First-principles data

When the CuLiClBr(11-20) surface (P3m1) (slab thickness = 15.5 Å) is calculated with DFT (PBEsol), the computed band gap is 1.85 eV. We ran HSEsol on InAlSc3N5 (P2/m) and found that its computed band gap is 1.98 eV. We ran DFT-LDA on IrTiBr6 (C2) and found that its computed band gap is 0.00 eV. When NbTaNa2O6 (R3) is calculated with HSE06@PBE, the computed band gap is 4.56 eV. When the (100) surface of Au2Cu5 (C2/m) (13.1 Å film) is calculated with DFT (PBEsol), the computed band gap is 0.00 eV. We ran GW (G₀W₀@PBE) on Sn2Ge2SeS2Te (Pm) and found that its computed band gap is 0.64 eV. When a sheet of TlGaSeTe (R3m) (1 layer) is calculated with HSEsol, the computed band gap is 1.89 eV. When GaAgCs2Cl6 (P-3m1) is calculated with PBE+D3(BJ), the computed band gap is 2.34 eV. We ran r2SCAN meta-GGA on DyAlO3 (R-3c) and found that its computed band gap is 0.00 eV. We ran HSE06 hybrid DFT on Ga2In4AsP5 (Cm) and found that its computed band gap is 1.51 eV. When the Al2NP(11-20) surface (P3m1) (slab thickness = 6.9 Å) is calculated with DFT (PBEsol), the computed band gap is 1.50 eV. When Cu (Fm-3m) is calculated with rSCAN, the computed band gap is 0.00 eV. Experiment gives it a band gap of 0 eV (a metal, no gap). We ran DFT-LDA on Ni3FeLu2B4C2 (C222) and found that its computed band gap is 0.00 eV. When the Al2CoCu(110) surface (P4/mmm) (slab thickness = 8.0 Å) is calculated with DFT (PBE), the computed band gap is 0.00 eV. When the zinc-blende ZnS(110) surface (slab thickness = 5.8 Å) is calculated with DFT (PBE), the computed band gap is 2.43 eV. Experimentally, ZnS (sphalerite, F-43m) has a band gap of 3.8 eV (p-type). We ran r2SCAN meta-GGA on the L10 PdNi(110) surface (slab thickness = 3.8 Å) and found that its computed band gap is 0.00 eV.